Calculated properties

Hf2ZrTiN4 (C2/m), under uniaxial strain of +1% in the [100] direction; r²SCAN; longest distance from Zr to its first shell of neighbours: 2.282 Å; mean transverse strain: -0.256 %
HfZrS3 (C2/m), under uniaxial strain of +2.4% in the [100] direction; r²SCAN; longest distance from Zr to its first shell of neighbours: 2.625 Å; mean transverse strain: -0.591 %
Pb3ZrTiRuO9 (Amm2), ε_biax = +2.4% in the (100) plane; r²SCAN; longest distance from Zr to its first shell of neighbours: 2.287 Å; strain normal to the (100) plane: -1.641 %
Hf5ZrSn2Ge (Amm2), under uniaxial strain of -1.2% in the [010] direction; r²SCAN; longest distance from Zr to its first shell of neighbours: 3.365 Å; mean transverse strain: 0.378 %